Crystal, Symmetry, Functional, Birefringence in HSE06, Refractive index in HSE06
magnesium chromate, Cmcm, "HSE06, on the structure from r²SCAN, of the electrons alone, at long wavelengths", 0.087, 1.828
gadolinium aluminum garnet, Ia-3d, "HSE06, on the structure from r²SCAN, of the electrons alone, at long wavelengths", 0.000, 1.842